Computed values

Q: What does PBE0 give for InGa2As3 (space group Pm, no. 6) (Pm chemical order, 44% hetero-pairs) (remark: doubtful: it includes the strain energy of another functional's geometry)?
A: The total energy minus that of the Pm configuration in which 50% of pairs are unlike is -1.892 meV atom⁻¹.